Simulation summary

crystal & case & method & Ta-C distance (breaking bond) [Å] & Ta-C Mayer bond order (breaking bond) & H-O distance (breaking bond) [Å] & H-O Mayer bond order (breaking bond) & Ta-O distance (forming bond) [Å] & Ta-O Mayer bond order (forming bond) \\
\hline
the transition state of the gas-phase protolysis Ta(CH3)3Cl2 + CH3OH → Ta(CH3O)(CH3)2Cl2 + CH4 & singlet path & ωB97X-D3(BJ) & 2.38 & 0.69 & 1.14 & 0.51 & 2.10 & 0.58 \\